Computed values

| Formula | Symmetry | Functional | Absolute difference between majority- and minority-spin VBM energies [eV] | Fully spin-polarised energy range at the bottom of the conduction band [eV] |
|---|---|---|---|---|
| Sr(VO)<sub>2</sub>(PO<sub>4</sub>)<sub>2</sub>·4H<sub>2</sub>O | Cc | r2SCAN+U | 1.43 | 0.74 |
| RbKPaBr6 | P-31c | r2SCAN+rVV10 | 2.39 | 0.40 |
| Ba1 Cr2 O8 Sr2 | C2 | r2SCAN+U | 2.35 | 0.87 |
| Fe3 O8 Te1 | P2 | r2SCAN+U | 0.24 | 1.64 |
| Ag1 Eu1 F6 Rb2 | P-1 | r2SCAN | 0.25 | 3.22 |
| Np2BrCl5 | Pm | r2SCAN+U | 1.38 | 0.74 |
| Ba2 Cr1 O4 | Pnma | r2SCAN+U | 0.06 | 0.20 |
| K2Na2IO6 | C2/m | r2SCAN | 0.11 | 3.23 |
| Pu1 Se6 Tl3 Y2 | C2/m | r2SCAN+rVV10 | 0.02 | 0.82 |
| Ag1 Cr4 In1 Se8 | F-43m | r2SCAN | 0.03 | 0.43 |
| Cs2 La1 Np1 Se4 | P-3m1 | r2SCAN+rVV10 | 1.89 | 0.15 |
| Al3 Ca6 N18 Si8 | P1 | r2SCAN | 0.07 | 3.09 |